Computed values

YRhTe (space group F-43m); DFT-r2SCAN; enthalpy of formation: -1.2 eV atom⁻¹
PbNd3Hf3SbO14 (space group P3121); DFT-r2SCAN (remark: 4f moments left out); magnetic moment: 0.0 μB per atom
Nd3Th4N7 (space group R3), (12-32) surface plane; DFT-PBEsol; γ_surf: 1.2 J m⁻²
Mg3Sb2Se6 (space group C2/m); DFT-r2SCAN; enthalpy of formation: -0.9 eV atom⁻¹
ordered Cd0.5Zn0.5P2 (space group Cc); DFT-r2SCAN; calculated density: 3.78 g cm⁻³; energy relative to the most stable decomposition products: 54 meV per atom; cohesive energy: 2.89 eV atom⁻¹
Pb3Bi2Te6 (space group R-3m); r2SCAN+rVV10; calculated density: 7.89 g cm⁻³; energy relative to the most stable decomposition products: 4 meV per atom; cohesive energy: 3.06 eV atom⁻¹
Mo3O7F2 (space group Amm2), wavelength: 555, thickness: 200; DFT-r2SCAN; difference in %R between polarizations (λ = 555 nm): 11 points
HgSn2Ge4SiAs2 (space group I-4m2); DFT-HSE06; computed bandgap energy: 0.0 eV
BaRu2Sb2 (space group I4/mmm); DFT-r2SCAN; enthalpy of formation: -0.5 eV atom⁻¹
Cs2Rb4Mn2O5 (space group P42/mnm), (111) surface plane; r2SCAN+U; γ_surf: 0.2 J m⁻²
Y3HfInAlSi4 (space group Pm); DFT-r2SCAN; compression modulus: 91 GPa
SmAc3Be4O10 (space group P1); DFT-r2SCAN; electronic dielectric constant: 4.03; lowest optical phonon frequency ω_opt(Γ): 65 cm^-1; maximum zone-center phonon frequency with LO-TO splitting: 911 cm^-1; average frequency ω_avg of the polar lattice vibrations: 118 cm^-1
ScTi3S4 (space group P-6m2); DFT-r2SCAN; compression modulus: 134 GPa
SrMn2OTe2 (space group Pmmn); r2SCAN+rVV10; enthalpy of formation: -1.5 eV atom⁻¹
Zr5Ge3 (space group P63/mcm); DFT-r2SCAN; magnetic moment: 0.0 μB per atom
Ga3O4 (space group P2/m); DFT-r2SCAN; calculated density: 5.18 g cm⁻³; cohesive energy: 4.76 eV atom⁻¹